Compound  Theory  Remark  Result
the gas-phase reaction GaH2(NMe2) → GaH + HNMe2  CCSD(T)//PBE0-D3(BJ)  not checked against measurements  ΔrH(298 K) 116.8 kJ mol⁻¹
gas-phase formation of Al(CH₃)₂Cl and H₂ from AlH(CH₃)₂ and HCl by protonolysis  PBE0-D3(BJ)//ωB97X-D3(BJ)  -  reaction enthalpy ΔH_r (298 K) -159.1 kJ mol⁻¹